When PbMn2Cl6 [P-31m] (+1% uniaxial strain along [0001]) is calculated with GGA-PBEsol (remark: doubtful), the hole effective mass (harmonic mean over directions) is 1.223 mₑ.
When Tl4C2SeS5 [C2] is calculated with GGA-PBEsol, the hole effective mass (harmonic mean over directions) is 1.171 mₑ.